When a surface Ni atom (bonded to 4 Si, and to As of the adsorbate; 0.1 Å above the adsorbate-free surface's top heavy atom) beside reacted AsH3 (split into AsH (on Ni and Si) and 2 × H (on Si)) on clean (010) face of orthorhombic NiSi (Pnma, shortest axis b) (surface concentration Γ = 0.89 nm⁻²) is calculated with r2SCAN+rVV10 (remark: the thin slab distorts; the surface is metastable, as it has a lower form; other products may be lower), the minimum Ni–Si bond length is 2.25 Å, the maximum Ni–Si bond length is 2.37 Å and the distance from surface Ni to the bonded As atom of the adsorbate is 2.40 Å.